DFT results

A surface Co atom (bonded to 9 Co, and to F and Cl of the adsorbate; 0.2 Å above the adsorbate-free surface's top heavy atom) beside reacted ClF3 (split into Cl (on Co) and 3 × F (on Co)) on pristine Co(0001) (adsorbate coverage of 1.19 per nm²) was studied in RPBE ΔSCF on r2SCAN+rVV10 geometries (remark: its lab check passed, but had no case like this; other products may be lower; about the mean of a spin-split line), where its core-level Co 2p3/2 binding-energy shift (relative to the substrate's own line) equals -0.22 eV.
A Co atom (bonded to 7 C, and to Si of the surface) of intact adsorbed CoCp(CO)2 on uncovered (111) face of CoSi₂ with a terminal silicon–cobalt–silicon trilayer (adsorbate coverage of 0.91 per nm²) was studied in r2SCAN ΔSCF on r2SCAN+rVV10 geometries (remark: its lab check passed, but had no case like this; partly dissociated, with a bond stretched by over 18%; less sure for a transition metal in a compound), where its core-level Co 2p3/2 binding-energy shift (relative to the substrate's own line) equals 1.08 eV, its initial-state part of the Co 2p3/2 shift (relative to the substrate's own line) equals 1.26 eV and its final-state (screening) part of the Co 2p3/2 shift (relative to the substrate's own line) equals -0.18 eV.